DFT results

PBE0-D3(BJ)//ωB97X-D3(BJ) predicts that the gas-phase dissociative ionization e⁻ + BiOF → BiO⁺ + F + 2 e⁻ (remark: not checked against measurements) has a 0 K thermochemical limit for the reaction of 12.10 eV. r2SCAN-D4//ωB97X-D3(BJ) predicts that dissociative electron ionisation of isolated CHF$_{2}$CF$_{2}$CH$_{2}$F (products: CHF$_{2}$CF$_{2}$, CH$_{2}$F⁺, 2 e⁻) (parent molecule: 1,1,2,2,3-pentafluoropropane) has a 0 K thermochemical limit for the reaction of 12.92 eV. r2SCAN-D4//ωB97X-D3(BJ) predicts that the gas-phase dissociative electron attachment e⁻ + CpH → Cp⁻ + H (parent molecule: cyclopentadiene) (remark: not checked against measurements) has a 0 K thermochemical limit for the reaction of 1.57 eV. ωB97M-V//ωB97X-D3(BJ) predicts that the gas-phase ion-pair dissociation e⁻ + TaFCl$_{3}$ → TaFCl$_{2}$⁺ + Cl⁻ + e⁻ (remark: not checked against measurements) has a 0 K thermochemical limit for the reaction of 8.48 eV. CCSD(T)//ωB97X-D3(BJ) gives the gas-phase ion-pair formation e⁻ + LaH(vinyl)2 → LaH(vinyl)⁺ + C2H3⁻ + e⁻ (remark: not checked against measurements) a 0 K thermochemical limit for the reaction of 7.89 eV. r2SCAN-D4//ωB97X-D3(BJ) gives the gas-phase dissociative ionization e⁻ + BMe2(PH3) → BMe(PH3)⁺ (rearranged) + CH3 + 2 e⁻ (remark: not checked against measurements; a structure keeps a stray imaginary mode) a 0 K thermochemical limit for the reaction of 9.59 eV. PBE0-D3(BJ)//ωB97X-D3(BJ) gives the reaction Pd(O$_{2}$CH)(g) + e⁻ → Pd⁺(g) + O$_{2}$CH(g) + 2e⁻ (remark: not checked against measurements) a 0 K thermochemical limit for the reaction of 11.19 eV. r2SCAN-D4//ωB97X-D3(BJ) predicts that the reaction SbHF(g) + e⁻ → SbF⁻(g) + H(g) (remark: not checked against measurements) has a 0 K thermochemical limit for the reaction of 1.30 eV.